DFT results

With PBEsol at r2SCAN's lattice, we obtain for Mg on Ga's site next to S on As's site in zinc-blende GaAs in F-43m (charge 0, C3v symmetry) an average S–Ga bond length (3 bonds of the defect S, 64-site supercell, single k-point) of 2.442 Å and a defect bond length d_Mg-S from a single-k-point calculation in the 64-site supercell of 2.491 Å.
With r²SCAN, we obtain for the S–vacancy complex (S_N–V_Ga) in gallium nitride (charge state -1, C1 symmetry, close to Cs) a ⟨d(S–Ga)⟩ over 3 Ga neighbors of the defect S of 2.255 Å and a total spin magnetic moment of 1 μ_B.